Relaxed structures from a DFT study of Te on As's site at the As core of the Lomer edge dislocation in GaAs (F-43m)

They can include metastable forms and reference structures, such as a clean host or a free molecule. Learned potentials proposed many of the starting structures, and made any amorphous part.

The defect in the dipole's cell (As279Ga280Te, net moment 1 μB), relaxed in r2SCAN:
560
Lattice="19.9079 -20.1493 -2.0116 19.9108 20.1493 1.9971 0 0 16.0337" pbc="T T T"
Ga 19.951 -18.001 -0.007
As 22.045 -16.566 -0.009
As 18.086 -16.496 -0.005
Ga 24.424 -12.293 -0.01
Ga 20.44 -12.246 -0.007
Ga 16.544 -12.14 -0.006
Ga 12.631 -11.977 -0.005
As 26.504 -10.898 -0.011
As 18.531 -10.753 -0.007
As 22.453 -10.812 -0.009
As 10.615 -10.673 -0.004
As 14.637 -10.677 -0.006
Ga 8.634 -6.675 -0.003
Ga 12.597 -6.674 -0.005
Ga 16.494 -6.564 -0.006
Ga 20.358 -6.477 -0.008
Ga 24.349 -6.476 -0.01
Ga 28.289 -6.523 -0.01
Ga 32.762 -6.524 -0.011
As 10.615 -5.362 -0.004
As 6.729 -5.224 -0.003
As 14.501 -5.224 -0.005
As 18.349 -5.036 -0.007
As 22.304 -5.026 -0.009
As 26.318 -4.97 -0.01
As 34.732 -4.97 -0.014
Te 30.525 -4.848 -0.011
Ga 9.399 -1.239 -0.004
Ga 11.833 -1.239 -0.004
Ga 5.555 -0.823 -0.002
Ga 15.676 -0.822 -0.006
Ga 1.545 -0.74 0
Ga 19.687 -0.74 -0.007
Ga 23.722 -0.692 -0.008
Ga 37.33 -0.691 -0.014
Ga 27.779 -0.59 -0.011
Ga 33.272 -0.59 -0.012
As 19.557 -19.402 1.996
Ga 18.298 -15.085 1.999
Ga 22.255 -15.144 1.996
As 20.333 -13.666 1.998
As 24.343 -13.743 1.996
As 16.477 -13.516 1.998
Ga 18.527 -9.36 1.998
Ga 22.449 -9.369 1.997
Ga 26.478 -9.424 2.005
Ga 10.615 -9.331 2
Ga 14.625 -9.332 1.998
As 8.607 -8.016 2.001
As 12.623 -8.015 1.999
As 16.576 -7.932 1.998
As 20.467 -7.9 1.997
As 24.459 -7.933 1.997
As 28.493 -7.915 2.025
Ga 10.615 -4.03 2
Ga 6.846 -3.864 2.001
Ga 14.386 -3.864 2
Ga 18.158 -3.624 1.998
Ga 22.124 -3.594 1.997
Ga 26.209 -3.516 2.01
Ga 34.841 -3.516 2.006
As 8.792 -2.512 2
As 12.439 -2.513 2.001
As 5.122 -2.214 2.003
As 16.108 -2.213 1.998
As 20.044 -2.145 1.997
As 24.051 -2.115 1.996
As 36.999 -2.114 1.989
As 28.182 -1.981 2.004
As 32.868 -1.98 2.003
Ga 8.183 1.907 2.002
Ga 13.049 1.907 1.999
Ga 4.055 2.097 2.004
Ga 17.178 2.097 1.997
Ga 21.19 2.148 1.998
Ga 25.111 2.223 1.998
Ga 35.942 2.225 1.993
Ga 28.793 2.683 1.996
Ga 32.261 2.683 1.993
As 10.616 3.102 2.001
As 6.241 3.465 2.002
As 14.992 3.464 1.999
As 19.096 3.582 1.998
As 23.056 3.651 1.998
As 26.769 3.934 1.996
As 34.284 3.936 1.993
As 30.527 4.28 1.994
Ga 8.593 7.704 2.001
Ga 12.641 7.703 2
Ga 16.718 7.855 1.999
Ga 20.702 7.902 1.997
Ga 24.598 8.008 1.996
Ga 28.511 8.171 1.994
As 10.617 9.223 2
As 14.637 9.251 2
As 18.689 9.336 1.998
As 22.611 9.396 1.996
As 26.504 9.471 1.995
Ga 24.648 13.585 1.995
Ga 16.794 13.673 1.999
Ga 20.784 13.671 1.997
As 18.838 15.124 1.998
As 22.792 15.112 1.996
Ga 30.525 -3.186 2.176
Ga 19.949 -18.002 4.001
As 22.043 -16.567 4
As 18.081 -16.5 4.003
Ga 24.423 -12.294 4.002
Ga 20.441 -12.245 4.002
Ga 16.544 -12.139 4.002
Ga 12.631 -11.976 4.004
As 26.503 -10.901 4.008
As 18.531 -10.753 4.002
As 22.454 -10.811 4.002
As 10.615 -10.672 4.005
As 14.638 -10.676 4.003
Ga 8.633 -6.675 4.005
Ga 12.598 -6.674 4.003
Ga 16.497 -6.563 4.003
Ga 20.366 -6.475 4.001
Ga 24.374 -6.471 4.001
Ga 28.462 -6.379 4.011
Ga 32.589 -6.379 4.01
As 10.615 -5.362 4.004
As 6.728 -5.224 4.005
As 14.503 -5.224 4.004
As 18.354 -5.037 4.002
As 22.317 -5.027 4
As 26.352 -4.977 4.006
As 34.698 -4.977 4.002
As 30.525 -4.867 4.026
Ga 9.399 -1.239 4.005
Ga 11.833 -1.239 4.005
Ga 5.554 -0.823 4.007
Ga 15.677 -0.823 4.003
Ga 1.543 -0.741 4.009
Ga 19.689 -0.741 4.002
Ga 23.723 -0.695 4.003
Ga 37.328 -0.694 3.996
Ga 27.784 -0.595 4.016
Ga 33.268 -0.595 4.014
As 7.75 0.528 4.006
As 13.481 0.528 4.003
As 3.679 0.694 4.008
As 17.552 0.695 4.001
As 21.582 0.746 4.001
As 25.602 0.837 4.004
As 35.45 0.838 3.998
As 29.281 1.346 4.001
As 31.772 1.347 3.998
Ga 10.617 4.625 4.005
Ga 6.4 4.905 4.007
Ga 14.833 4.905 4.004
Ga 18.887 5.005 4.003
Ga 22.844 5.062 4.003
Ga 26.68 5.307 4
Ga 34.373 5.308 3.997
Ga 30.527 5.579 3.998
As 8.581 6.205 4.007
As 12.652 6.205 4.006
As 16.798 6.405 4.004
As 20.808 6.482 4.002
As 24.665 6.632 4
As 28.516 6.838 3.999
As 32.536 6.839 3.997
Ga 10.617 10.72 4
Ga 14.665 10.724 4.015
Ga 18.693 10.78 4.003
Ga 22.614 10.789 4.001
Ga 26.516 10.816 3.999
As 12.649 12.234 4.035
As 16.683 12.216 4.005
As 20.674 12.249 4.002
As 24.565 12.217 3.999
Ga 22.984 16.524 4.001
Ga 19.018 16.555 4.004
As 21.098 18.004 4.001
As 19.555 -19.403 6.005
Ga 18.297 -15.086 6.006
Ga 22.254 -15.145 6.005
As 20.333 -13.667 6.005
As 24.342 -13.745 6.005
As 16.477 -13.516 6.007
Ga 18.529 -9.359 6.006
Ga 22.454 -9.365 6.005
Ga 26.496 -9.402 6.005
Ga 10.616 -9.33 6.009
Ga 14.626 -9.331 6.007
As 8.606 -8.016 6.01
As 12.624 -8.015 6.008
As 16.578 -7.931 6.007
As 20.47 -7.899 6.005
As 24.464 -7.93 6.005
As 28.507 -7.884 6.006
Ga 10.615 -4.03 6.009
Ga 6.845 -3.864 6.01
Ga 14.386 -3.863 6.008
Ga 18.16 -3.624 6.006
Ga 22.129 -3.595 6.005
Ga 26.221 -3.512 6.008
Ga 34.83 -3.513 6.004
Ga 30.526 -3.355 6.017
As 8.791 -2.512 6.008
As 12.439 -2.513 6.009
As 5.121 -2.215 6.011
As 16.11 -2.214 6.006
As 20.048 -2.147 6.005
As 24.056 -2.116 6.005
As 36.994 -2.115 5.999
As 28.217 -2.012 6.004
As 32.834 -2.012 6.002
Ga 8.182 1.907 6.01
Ga 13.05 1.907 6.008
Ga 4.053 2.097 6.012
Ga 17.179 2.097 6.006
Ga 21.191 2.147 6.006
Ga 25.116 2.218 6.009
Ga 35.936 2.219 6.004
Ga 28.793 2.684 6.005
Ga 32.26 2.685 6.002
As 10.616 3.102 6.009
As 6.24 3.464 6.011
As 14.992 3.464 6.008
As 19.097 3.582 6.007
As 23.06 3.647 6.006
As 26.769 3.934 6.004
As 34.284 3.936 6.001
As 30.527 4.281 6.003
Ga 8.598 7.708 6.011
Ga 12.636 7.708 6.01
Ga 16.719 7.854 6.011
Ga 20.701 7.903 6.006
Ga 24.598 8.008 6.005
Ga 28.511 8.173 6.003
As 10.617 9.234 6.013
As 14.639 9.247 6.018
As 18.688 9.337 6.008
As 22.611 9.396 6.005
As 26.503 9.472 6.003
Ga 24.645 13.585 6.004
Ga 16.769 13.678 6.01
Ga 20.776 13.673 6.006
As 18.825 15.122 6.007
As 22.787 15.112 6.005
Ga 19.949 -18.002 8.008
As 22.043 -16.568 8.008
As 18.082 -16.5 8.008
Ga 24.428 -12.289 8.007
Ga 20.442 -12.245 8.009
Ga 16.544 -12.139 8.01
Ga 12.631 -11.976 8.012
As 26.508 -10.894 8.006
As 18.532 -10.752 8.01
As 22.455 -10.811 8.008
As 10.615 -10.672 8.013
As 14.638 -10.676 8.011
Ga 8.633 -6.675 8.014
Ga 12.598 -6.674 8.012
Ga 16.498 -6.563 8.011
Ga 20.367 -6.475 8.009
Ga 24.379 -6.467 8.008
Ga 28.47 -6.38 8.006
Ga 32.581 -6.38 8.005
As 10.615 -5.362 8.013
As 6.727 -5.224 8.014
As 14.503 -5.224 8.012
As 18.355 -5.037 8.01
As 22.318 -5.027 8.008
As 26.358 -4.975 8.008
As 34.693 -4.975 8.004
As 30.525 -4.859 8.006
Ga 9.399 -1.239 8.013
Ga 11.833 -1.239 8.013
Ga 5.553 -0.824 8.015
Ga 15.678 -0.823 8.011
Ga 1.541 -0.742 8.016
Ga 19.691 -0.742 8.01
Ga 23.727 -0.694 8.009
Ga 37.324 -0.694 8.003
Ga 27.807 -0.614 8.007
Ga 33.245 -0.614 8.005
As 7.75 0.527 8.014
As 13.481 0.527 8.011
As 3.677 0.694 8.016
As 17.553 0.694 8.01
As 21.585 0.746 8.01
As 25.615 0.828 8.009
As 35.438 0.83 8.004
As 29.282 1.344 8.007
As 31.771 1.345 8.005
Ga 10.616 4.626 8.013
Ga 6.401 4.906 8.015
Ga 14.832 4.905 8.012
Ga 18.887 5.004 8.012
Ga 22.844 5.062 8.009
Ga 26.68 5.307 8.008
Ga 34.373 5.309 8.004
Ga 30.527 5.582 8.006
As 8.582 6.207 8.015
As 12.651 6.207 8.014
As 16.799 6.404 8.014
As 20.809 6.481 8.01
As 24.665 6.632 8.008
As 28.516 6.839 8.007
As 32.536 6.841 8.005
Ga 10.617 10.744 8.015
Ga 14.646 10.747 8.016
Ga 18.688 10.783 8.011
Ga 22.612 10.79 8.009
Ga 26.515 10.817 8.008
As 16.678 12.219 8.013
As 20.671 12.25 8.01
As 24.564 12.217 8.008
As 12.635 12.264 8.017
Ga 22.982 16.524 8.009
Ga 19.013 16.555 8.011
As 21.094 18.002 8.009
As 19.558 -19.402 10.013
Ga 18.298 -15.085 10.012
Ga 22.255 -15.145 10.011
As 20.333 -13.666 10.012
As 24.343 -13.744 10.009
As 16.477 -13.516 10.014
Ga 18.529 -9.359 10.014
Ga 22.454 -9.366 10.012
Ga 26.496 -9.402 10.007
Ga 10.616 -9.331 10.017
Ga 14.626 -9.331 10.015
As 8.606 -8.016 10.018
As 12.624 -8.015 10.016
As 16.578 -7.932 10.015
As 20.47 -7.899 10.013
As 24.464 -7.931 10.01
As 28.506 -7.886 10.006
Ga 10.615 -4.03 10.017
Ga 6.845 -3.864 10.018
Ga 14.386 -3.863 10.016
Ga 18.16 -3.624 10.014
Ga 22.129 -3.594 10.012
Ga 26.221 -3.513 10.008
Ga 34.83 -3.513 10.004
Ga 30.526 -3.356 9.996
As 8.791 -2.512 10.017
As 12.439 -2.513 10.017
As 5.121 -2.215 10.02
As 16.11 -2.214 10.015
As 20.048 -2.147 10.014
As 24.056 -2.116 10.013
As 36.994 -2.115 10.006
As 28.217 -2.012 10.011
As 32.834 -2.012 10.009
Ga 8.183 1.907 10.018
Ga 13.049 1.907 10.015
Ga 4.054 2.097 10.02
Ga 17.179 2.097 10.014
Ga 21.191 2.146 10.013
Ga 25.116 2.218 10.008
Ga 35.937 2.219 10.003
Ga 28.793 2.684 10.01
Ga 32.26 2.685 10.008
As 10.616 3.101 10.017
As 6.24 3.464 10.018
As 14.992 3.464 10.016
As 19.098 3.581 10.015
As 23.059 3.648 10.012
As 26.769 3.934 10.011
As 34.284 3.936 10.008
As 30.527 4.281 10.009
Ga 8.599 7.713 10.017
Ga 12.635 7.712 10.017
Ga 16.714 7.859 10.016
Ga 20.7 7.904 10.013
Ga 24.597 8.009 10.012
Ga 28.511 8.173 10.011
As 10.617 9.237 10.017
As 14.634 9.255 10.016
As 18.687 9.338 10.015
As 22.61 9.396 10.013
As 26.503 9.472 10.012
Ga 24.645 13.586 10.012
Ga 16.764 13.682 10.016
Ga 20.774 13.674 10.014
As 18.824 15.122 10.015
As 22.786 15.112 10.013
Ga 19.951 -18.001 12.017
As 22.045 -16.566 12.016
As 18.086 -16.497 12.016
Ga 24.423 -12.294 12.012
Ga 20.441 -12.246 12.017
Ga 16.544 -12.14 12.018
Ga 12.631 -11.977 12.02
As 26.503 -10.901 12.005
As 18.531 -10.753 12.018
As 22.453 -10.812 12.015
As 10.615 -10.673 12.021
As 14.637 -10.677 12.019
Ga 8.633 -6.675 12.022
Ga 12.597 -6.674 12.02
Ga 16.497 -6.563 12.019
Ga 20.366 -6.475 12.017
Ga 24.374 -6.471 12.013
Ga 28.463 -6.379 12
Ga 32.588 -6.38 11.999
As 10.615 -5.362 12.021
As 6.728 -5.224 12.022
As 14.503 -5.224 12.02
As 18.354 -5.037 12.018
As 22.317 -5.027 12.016
As 26.353 -4.977 12.01
As 34.698 -4.977 12.007
As 30.525 -4.869 11.986
Ga 9.399 -1.239 12.021
Ga 11.833 -1.239 12.021
Ga 5.554 -0.823 12.023
Ga 15.676 -0.823 12.019
Ga 1.543 -0.741 12.024
Ga 19.688 -0.741 12.017
Ga 23.722 -0.695 12.015
Ga 37.329 -0.694 12.009
Ga 27.781 -0.595 11.999
Ga 33.271 -0.594 11.997
As 7.75 0.528 12.023
As 13.48 0.528 12.02
As 3.679 0.694 12.024
As 17.552 0.695 12.018
As 21.582 0.746 12.018
As 25.601 0.837 12.013
As 35.451 0.839 12.008
As 29.281 1.345 12.013
As 31.772 1.347 12.011
Ga 10.617 4.627 12.021
Ga 6.401 4.906 12.022
Ga 14.832 4.906 12.019
Ga 18.887 5.004 12.018
Ga 22.844 5.062 12.015
Ga 26.68 5.307 12.015
Ga 34.373 5.308 12.012
Ga 30.527 5.579 12.013
As 8.582 6.207 12.02
As 12.651 6.207 12.019
As 16.798 6.404 12.018
As 20.808 6.482 12.017
As 24.665 6.632 12.016
As 28.516 6.838 12.015
As 32.536 6.839 12.013
Ga 10.617 10.744 12.019
Ga 14.646 10.747 12.017
Ga 18.688 10.782 12.018
Ga 22.613 10.79 12.017
Ga 26.515 10.817 12.016
As 16.678 12.218 12.018
As 20.671 12.25 12.018
As 24.564 12.217 12.016
As 12.636 12.264 12.017
Ga 22.982 16.524 12.017
Ga 19.013 16.555 12.018
As 21.094 18.002 12.018
Ga 30.526 -3.184 13.834
As 19.56 -19.401 14.022
Ga 18.298 -15.085 14.022
Ga 22.255 -15.144 14.02
As 20.333 -13.666 14.022
As 24.343 -13.743 14.019
As 16.477 -13.516 14.023
Ga 18.527 -9.36 14.022
Ga 22.449 -9.369 14.02
Ga 26.478 -9.424 14.008
Ga 10.615 -9.331 14.025
Ga 14.625 -9.332 14.024
As 8.607 -8.017 14.026
As 12.623 -8.016 14.024
As 16.577 -7.932 14.023
As 20.467 -7.9 14.021
As 24.459 -7.933 14.018
As 28.493 -7.914 13.988
Ga 10.615 -4.03 14.025
Ga 6.846 -3.864 14.026
Ga 14.385 -3.864 14.024
Ga 18.157 -3.624 14.022
Ga 22.122 -3.594 14.019
Ga 26.207 -3.515 14.005
Ga 34.843 -3.515 14.002
As 8.792 -2.512 14.025
As 12.439 -2.513 14.026
As 5.123 -2.214 14.028
As 16.108 -2.213 14.023
As 20.043 -2.145 14.022
As 24.049 -2.115 14.022
As 37.001 -2.114 14.015
As 28.178 -1.98 14.009
As 32.872 -1.979 14.007
Ga 8.183 1.907 14.027
Ga 13.049 1.907 14.024
Ga 4.055 2.097 14.028
Ga 17.178 2.097 14.022
Ga 21.19 2.147 14.022
Ga 25.111 2.223 14.019
Ga 35.942 2.225 14.014
Ga 28.793 2.683 14.018
Ga 32.261 2.683 14.016
As 10.616 3.102 14.025
As 6.241 3.465 14.026
As 14.992 3.464 14.023
As 19.096 3.582 14.023
As 23.056 3.651 14.02
As 26.769 3.934 14.019
As 34.284 3.936 14.016
As 30.527 4.28 14.017
Ga 8.598 7.708 14.025
Ga 12.636 7.708 14.024
Ga 16.719 7.854 14.021
Ga 20.702 7.902 14.021
Ga 24.598 8.008 14.021
Ga 28.511 8.171 14.019
As 10.617 9.234 14.021
As 14.639 9.247 14.015
As 18.688 9.336 14.022
As 22.611 9.396 14.021
As 26.504 9.471 14.02
Ga 24.645 13.585 14.02
Ga 16.769 13.678 14.022
Ga 20.776 13.673 14.022
As 18.825 15.122 14.023
As 22.787 15.112 14.021
As 7.751 0.528 16.031
As 13.48 0.528 16.028
As 3.68 0.695 16.033
As 17.551 0.695 16.026
As 21.581 0.747 16.027
As 25.597 0.844 16.026
As 35.456 0.846 16.021
As 29.282 1.347 16.024
As 31.77 1.348 16.021
Ga 10.617 4.625 16.03
Ga 6.4 4.905 16.031
Ga 14.833 4.905 16.028
Ga 18.886 5.005 16.027
Ga 22.844 5.062 16.026
Ga 26.68 5.306 16.024
Ga 34.373 5.308 16.021
Ga 30.527 5.578 16.023
As 8.581 6.205 16.029
As 12.652 6.205 16.028
As 16.798 6.405 16.028
As 20.809 6.482 16.026
As 24.665 6.631 16.025
As 28.516 6.837 16.024
As 32.536 6.838 16.022
Ga 10.617 10.72 16.034
Ga 14.664 10.725 16.018
Ga 18.693 10.779 16.026
Ga 22.614 10.788 16.025
Ga 26.516 10.816 16.024
As 12.649 12.234 15.998
As 16.683 12.215 16.026
As 20.674 12.249 16.026
As 24.565 12.217 16.024
Ga 22.985 16.525 16.025
Ga 19.02 16.555 16.025
As 21.098 18.004 16.026
